Simulation summary

* lanthanum disilicide (LaSi₂) [I4₁/amd, no. 141], La-rich by 0.2 at.%: r2SCAN + dilute-defect thermodynamics (remark: this method missed its lab check on diffusion in compounds; a lower path may exist) Q_eff for basal-plane diffusion via La vacancies at 300 °C, E_f + Em 5.59 eV, in-plane (⟂ c) effective diffusion activation energy at 300 °C, divacancy mechanism, including formation and migration terms 4.11 eV, Q_eff (E_f + Em) for diffusion via La interstitials, ⊥ c, 300 °C 6.70 eV, Q_eff (E_f + Em) for diffusion via Si interstitials, ⊥ c, 300 °C 4.08 eV